Calculated properties

We ran DFT-r2SCAN on Ca3PdSn5 (space group P-62m) and found that its elastic stiffness C11 is 74.0 GPa, its elastic stiffness C12 is 60.6 GPa, its elastic stiffness C13 is 26.7 GPa, its elastic stiffness C33 is 101 GPa and its elastic stiffness C44 is 26.0 GPa. We ran r²SCAN+U+rVV10 on V3BrCl7 (space group Cm) and found that its volume magnetization μ0M is 0.32 T. When Sc6Sb2TeSe3 (space group C2/m) is calculated with DFT-r2SCAN, the interband contribution to ε2 at 0.5 eV is 31, the interband contribution to ε2 at 0.75 eV is 16, the interband contribution to ε2 at 1 eV is 14, the interband contribution to ε2 at 1.25 eV is 10, the interband contribution to ε2 at 1.5 eV is 9.3 and the interband contribution to ε2 at 2 eV is 7.3. When Ca2NiIrO6 (space group C2/m) is calculated with r²SCAN+U shifted to the HSE06 gap, the long-wavelength refractive index is 2.60, the electronic part of the relative permittivity (εel) is 6.77, the refractive index at a wavelength of 589 nm is 3.46, the birefringence in the long-wavelength limit is 0.080, the birefringence Δn at 589 nm is 0.532 and the photon energy hν at the 1 per micron onset of direct absorption is 1.94 eV. When FeCo5Ga6 (space group Immm) is calculated with DFT-r2SCAN, the logarithmic volume derivative of the magnetic moment is 3.99 and the incompressibility K is 161 GPa. When Rb2TlInBr4 (space group P2/m) is calculated with r²SCAN+rVV10, the conduction-band density-of-states effective mass is 0.46 m_0, the Nc at 300 K is 7.8e+18 cm⁻³, the CB1–CB2 separation is 0.67 eV, the hole mass is 4.8 m_0, the m*_DOS,h is 9.0 m_0 and the valence-band effective DOS at 300 K is 6.8e+20 cm⁻³. When Ba2PuTaO6 (space group Fm-3m) is calculated with DFT-r2SCAN, the site-projected magnetic moment of Pu is 4.26 μ_B and the site-projected magnetic moment of Ta is 0.03 μ_B. When monoclinic Gd2MoO6 is calculated with DFT-r2SCAN, the elastic stiffness C44 is 51.9 GPa, the elastic stiffness C55 is 63.6 GPa, the elastic stiffness C66 is 38.5 GPa, the elastic stiffness C15 is 17.6 GPa, the elastic stiffness C25 is 4.8 GPa and the elastic stiffness C35 is 8.9 GPa. When KCu3O2(AsO4)2 (space group C2/m) is calculated with DFT-r2SCAN, the bulk elastic modulus is 51 GPa. When BaPtZnIn2 (space group P4/nmm) is calculated with DFT-r2SCAN, the bare Drude plasma energy is 4.22 eV, the minimum principal-axis bare plasma energy ħω_p,min is 2.96 eV, the lowest volume plasmon energy Ep is 10.75 eV, the plasmonic FOM (−Re ε/Im ε) at 633 nm is 0.63, the solar absorptance αs (opaque) is 36 % and the visible light transmittance of a 10 nm film is 31 %. When ScAg4Sn (space group P6/mmm) is calculated with DFT-r2SCAN, the 3d-projected electron count per Sc site in the occupied bands is 1.9, the centre of gravity of the occupied Sc 3d states with respect to the Fermi energy is -1.75 eV, the 4d-projected electron count per Ag site in the occupied bands is 9.8, the centre of gravity of the occupied Ag 4d states with respect to the Fermi energy is -4.91 eV, the 5s-projected electron count per Sn site in the occupied bands is 1.6 and the centre of gravity of the occupied Sn 5s states with respect to the Fermi energy is -7.34 eV. We ran DFT-r2SCAN on Zr2(PO4)3 (space group R-3c) and found that its mean net atomic charge of Zr from Bader analysis is 2.83 e, its mean net atomic charge of P from Bader analysis is 3.92 e and its mean net atomic charge of O from Bader analysis is -1.45 e. We ran DFT-r2SCAN on the Mössbauer signal from 99Ru nuclei in InHfRuO6 (space group P42nm) and found that its isomer shift (IS) at the Ru site relative to Ru metal is 0.05 mm/s, its signed quadrupole coupling constant (QCC) of Ru is 0.18 mm/s, its electric field gradient Vzz at Ru is 2.27 ×10²¹ V/m² and its EFG asymmetry parameter η at the Ru site is 0.99. When Sr3Ag4Ga4 (space group Immm) is calculated with DFT-r2SCAN, the mean net atomic charge of Sr from Bader analysis is 1.40 e, the mean net atomic charge of Ag from Bader analysis is -0.69 e and the mean net atomic charge of Ga from Bader analysis is -0.36 e. We ran r²SCAN+rVV10 on BaGaSb (space group P3m1) and found that its electric field gradient Vzz at Ba is 3.24 ×10²¹ V/m², its EFG asymmetry parameter η at the Ba site is 0.00, its magnitude of CQ(Ba) is 18.5 MHz, its max. NQR freq. (Ba) is 9.23 MHz, its electric field gradient Vzz at Ga is -3.19 ×10²¹ V/m² and its EFG asymmetry parameter η at the Ga site is 0.00. When NbNi14Cu (space group P4/mmm) is calculated with DFT-r2SCAN, the ρλ product along the least favorable axis is 14.8 ×10⁻¹⁶ Ω m² and the spin polarization of the current is 36 %. We ran r²SCAN+rVV10 on PbHgCl4 (space group C2/c) and found that its 6s-projected electron count per Pb site in the occupied bands is 2.0, its mean energy of the filled lead 6s states measured from the valence band edge is -5.73 eV, its 6p-projected electron count per Pb site in the occupied bands is 1.2, its 5d-projected electron count per Hg site in the occupied bands is 10, its mean energy of the filled mercury 5d states measured from the valence band edge is -5.25 eV and its 3p-projected electron count per Cl site in the occupied bands is 5.5. When K2Cu(SO4)2·6H2O (space group P21/c) is calculated with DFT-r2SCAN, the bulk elastic modulus is 27 GPa. When C20S2F14 (space group C2/m) is calculated with r²SCAN+rVV10, the E_hull is 222 meV atom⁻¹, the atomisation energy per atom is 5.57 eV/atom and the ρ_calc is 2.25 g/cm3. When Zr3PN6 (space group Cmc21) is calculated with DFT-r2SCAN, the abs. cross section per particle volume (small sphere in water, 400–700 nm) is 5.5 μm²/μm³ and the abs. cross section per particle volume (small sphere in water, 700–1350 nm) is 9.5 μm²/μm³. When YP3O9 (space group C2221) is calculated with DFT-HSE06, the computed energy band gap is 7.61 eV. When NH4Sb4F13 (space group I-4) is calculated with DFT-r2SCAN, the magnitude of CQ(H) is 0.214 MHz, the max. NQR freq. (H) is 0.161 MHz, the electric field gradient Vzz at Sb is -36.5 ×10²¹ V/m², the EFG asymmetry parameter η at the Sb site is 0.08, the magnitude of CQ(Sb) is 479 MHz and the max. NQR freq. (Sb) is 144 MHz. When RhPtZnAl (space group P4mm) is calculated with DFT-r2SCAN, the ρλ product along the least favorable axis is 25.0 ×10⁻¹⁶ Ω m². We ran r²SCAN+rVV10 on CaCoSn (space group P4/nmm) and found that its elastic shear modulus is 33.2 GPa, its E-modulus is 82.9 GPa, its Poisson's coefficient ν is 0.25, its ρ_calc is 5.30 g/cm3, its incompressibility K is 55.1 GPa and its elastic anisotropy (universal index) is 0.59. When La3RhPt2In3 (space group P-62m) is calculated with DFT-r2SCAN, the spectral width of the indefinite-permittivity range is 0.00 eV and the mean ε2 over 800–2500 nm (interband only, no Drude term) is 30. When ScZr (space group Pnma) is calculated with DFT-r2SCAN, the interband contribution to ε2 at 3 eV is 14 and the interband contribution to ε2 at 5 eV is 6.8. We ran DFT-r2SCAN on Sr3Au2In4 (space group C2/m) and found that its interband contribution to ε2 at 0.5 eV is 45, its interband contribution to ε2 at 0.75 eV is 25, its interband contribution to ε2 at 1 eV is 21, its interband contribution to ε2 at 1.25 eV is 23, its interband contribution to ε2 at 1.5 eV is 30 and its interband contribution to ε2 at 2 eV is 21. When Mg3Ag2Ga (space group P4/mmm) is calculated with DFT-r2SCAN, the mean net atomic charge of Mg from Bader analysis is 1.55 e, the mean net atomic charge of Ag from Bader analysis is -1.56 e and the mean net atomic charge of Ga from Bader analysis is -1.53 e. When Ca3Au2Bi (space group P-3m1) is calculated with DFT-r2SCAN, the ε1 at 633 nm is -5.3 and the ε2 at 633 nm is 18. We ran DFT-r2SCAN on CuAu6Al2 (space group Fmmm) and found that its optical reflectivity R at 450 nm is 57 %, its optical reflectivity R at 550 nm is 70 %, its optical reflectivity R at 633 nm is 78 % and its optical reflectivity R at 650 nm is 79 %. We ran DFT-r2SCAN on CaLaSn2 (space group Amm2) and found that its mean ε2 over 800–2500 nm (interband only, no Drude term) is 19. When Co6OF11 (space group C2) is calculated with r²SCAN+U shifted to the HSE06 gap, the photon energy hν at the 1 per micron onset of direct absorption is 2.84 eV, the computed onset–gap separation (E_onset − E_gap) is 0.21 eV, the photon energy hν at the 10 per micron onset of direct absorption is 2.88 eV, the α_dir(589 nm) is 0.00 per μm and the ideal solar cell efficiency for a 0.5 μm thick absorber with direct absorption only is 5.5 %.